DFT results

Within DFT-r2SCAN, barium aluminum tantalum oxide (Ba₂AlTaO₆) (Fm3̄m) (remark: without LO-TO splitting) is found to have a highest-frequency Γ mode without LO–TO splitting of 785 cm^-1.
Within DFT-r2SCAN, intermetallic ZrAgGa₂ (P4/mmm) (at p = 4.5 GPa) (remark: without LO-TO splitting) is found to have a highest-frequency Γ mode without LO–TO splitting of 237 cm^-1.